Simulation summary

The band of the rock of CH3 bonded to Hf (the higher in wavenumber of 2 such; one mode per cell) at the reacting site after the step O-H* + Hf(MeCp)2Me(OMe) → O-Hf(MeCp)2Me* + MeOH on SiO₂(101) (α-cristobalite, 4.9 single silanols/nm²) (1.6 nm² cell) was studied in rev-vdW-DF2 (remark: such values missed their lab check in r2SCAN+rVV10; the product may have lower forms), where its harmonic vibrational frequency equals 741 cm⁻¹.